Compound  Symmetry  Functional  Result  observed
ZrGa4C4  P-3m1  DFT (r2SCAN)  D_calc 6.20 g/cm³; decomposition energy (negative if stable) 362 meV/atom; cohesion energy 5.15 eV per atom; D(EF) 0.11 per eV per atom  -
Ag2PbTe3  Immm  r2SCAN+rVV10  D_calc 8.22 g/cm³; decomposition energy (negative if stable) 82 meV/atom; cohesion energy 2.95 eV per atom; D(EF) 0.52 per eV per atom  -
Br2Gd2Se  R-3m  r2SCAN+D4  D_calc 6.42 g/cm³; decomposition energy (negative if stable) 9 meV/atom; D(EF) 0.28 per eV per atom  -
Zn(NH3)CO3  Pna21  r2SCAN+rVV10  D_calc 2.59 g/cm³; decomposition energy (negative if stable) 3 meV/atom; cohesion energy 4.38 eV per atom  -
Ag2CaS2  P-3m1  DFT (r2SCAN)  D_calc 5.13 g/cm³; decomposition energy (negative if stable) 21 meV/atom; cohesion energy 3.78 eV per atom  -
AuLaTe2  Pbcm  DFT (r2SCAN)  D_calc 8.19 g/cm³  -
IrSr3Zn3  Cmcm  r2SCAN+rVV10  D_calc 6.16 g/cm³; decomposition energy (negative if stable) 48 meV/atom; cohesion energy 2.87 eV per atom; D(EF) 0.46 per eV per atom  -
cubic carnegieite AlNaO4Si  -  r2SCAN+rVV10  D_calc 2.41 g/cm³; decomposition energy (negative if stable) 23 meV/atom; cohesion energy 5.99 eV per atom  AlNaO4Si (nepheline (hexagonal), P63): density 2.61 g/cm³
Sc2SBr2  R-3m  r2SCAN+rVV10  D_calc 4.13 g/cm³; decomposition energy (negative if stable) -39 meV/atom; cohesion energy 4.87 eV per atom; D(EF) 0.38 per eV per atom  -
BiMnNi  F-43m  DFT (r2SCAN)  D_calc 9.63 g/cm³; decomposition energy (negative if stable) 84 meV/atom; cohesion energy 3.50 eV per atom; D(EF) 0.32 per eV per atom  -
CaSb4Te7  P-3m1  DFT (r2SCAN)  D_calc 5.77 g/cm³; decomposition energy (negative if stable) 19 meV/atom; cohesion energy 2.75 eV per atom  -
AgCd2InS4  Pmn21  r2SCAN+rVV10  D_calc 4.85 g/cm³; decomposition energy (negative if stable) 4 meV/atom; cohesion energy 3.25 eV per atom  -
NpGaGe2  P4/mmm  DFT (r2SCAN)  D_calc 9.74 g/cm³; decomposition energy (negative if stable) 19 meV/atom; cohesion energy 4.14 eV per atom; D(EF) 0.65 per eV per atom  -
Ir3Si5  P21/c  DFT (r2SCAN)  D_calc 10.07 g/cm³; decomposition energy (negative if stable) -48 meV/atom; cohesion energy 6.25 eV per atom  density 10.17 g/cm³ (monoclinic)
Al12Th  I4/mmm  DFT (r2SCAN)  D_calc 4.10 g/cm³; decomposition energy (negative if stable) 20 meV/atom; cohesion energy 3.89 eV per atom; D(EF) 0.42 per eV per atom  -
MgInGaTe4  I-4  r2SCAN+rVV10  D_calc 5.12 g/cm³; decomposition energy (negative if stable) -1 meV/atom; cohesion energy 3.09 eV per atom  -
F6Rb2W  I4/mmm  r2SCAN+U  D_calc 4.73 g/cm³; decomposition energy (negative if stable) 33 meV/atom  -
MgO5V2  Cmcm  r2SCAN+rVV10  D_calc 3.43 g/cm³; decomposition energy (negative if stable) 54 meV/atom; cohesion energy 5.99 eV per atom  -
Cu2SSiTe3Zn  Cm  DFT (r2SCAN)  D_calc 5.46 g/cm³; decomposition energy (negative if stable) 48 meV/atom; cohesion energy 3.27 eV per atom  -
Al2CaN6Si2Sr  P1  DFT (r2SCAN)  D_calc 3.71 g/cm³; decomposition energy (negative if stable) 12 meV/atom; cohesion energy 5.58 eV per atom  -
Co24Ni5  I-43m  DFT (r2SCAN)  D_calc 9.00 g/cm³; decomposition energy (negative if stable) 74 meV/atom; cohesion energy 4.65 eV per atom; D(EF) 0.97 per eV per atom  -
NiAg40Au15  P1  DFT (r2SCAN)  D_calc 12.59 g/cm³; decomposition energy (negative if stable) 27 meV/atom; cohesion energy 3.08 eV per atom; D(EF) 0.27 per eV per atom  -
CaCr8F48Mg3  P-1  r2SCAN+U+rVV10  D_calc 3.29 g/cm³; decomposition energy (negative if stable) 2 meV/atom  -
Mo4Cr5  I4/mmm  DFT (r2SCAN)  D_calc 8.39 g/cm³; decomposition energy (negative if stable) 121 meV/atom; cohesion energy 4.32 eV per atom; D(EF) 0.27 per eV per atom  -